formula	symmetry	system	theory	result	experimental value
Cr5Nb2W2O18	P-42_1m	-	r2SCAN+U	average volume per atom 11 Å³ per atom	-
W9O3N13	Cm	-	hybrid DFT (HSE06)	net magnetization 0.0 μB/atom	-
Cu2TiO4	P2/m	-	DFT (r2SCAN)	average volume per atom 11 Å³ per atom	-
berdesinskiite (TiV2O5)	-	-	r2SCAN+U	formation energy from the elements -2.8 eV atom⁻¹	-
ZrV2O5	Cmcm	-	r2SCAN+U	formation energy from the elements -3.0 eV atom⁻¹	-
MnFe5B3	Cmcm	-	DFT (r2SCAN)	formation energy from the elements -0.2 eV atom⁻¹	-
CrTe	F-43m	(110) surface	DFT (r2SCAN)	vacuum work function 5.0 eV	-
DyV2O4	I41md	-	r2SCAN+U	formation energy from the elements -2.9 eV atom⁻¹	-
Zn2MnSnO6	R3	-	r2SCAN+U+rVV10	largest atomic magnetic moment 2.65 μ_B; magnetization 0.34 T; E(lowest non-FM order) − E(FM) 3 meV per magnetic atom	-
1T-TiSe2	-	-	r2SCAN+rVV10	ρ_calc 5.17 g/cm³; energy relative to competing phases -41 meV atom⁻¹; cohesive energy (E_coh) 4.74 eV atom⁻¹; total DOS at the Fermi energy 0.18 per eV per atom	density 5.26 g/cm³ (hexagonal), cohesive energy 4.49 eV per atom (heats of formation)
Hf3TaGaSi	C2	(010) surface	DFT (r2SCAN)	γ_surf 2.7 J/m^2	-
Co3Ni3Cu	P6/mmm	-	DFT (r2SCAN)	average volume per atom 11 Å³ per atom	-
BaCo4N2	P-1	-	DFT (r2SCAN)	ρ_calc 6.63 g/cm³; energy relative to competing phases 96 meV atom⁻¹; cohesive energy (E_coh) 4.56 eV atom⁻¹; total DOS at the Fermi energy 0.54 per eV per atom	-
CuZr2O5	I4/m	-	DFT (r2SCAN)	average volume per atom 11 Å³ per atom	-
WAsO4	P2_1	-	r2SCAN+rVV10	net magnetization 0.0 μB/atom	-
Sr3WP4	P6_3	-	DFT (r2SCAN)	net magnetization 0.0 μB/atom	-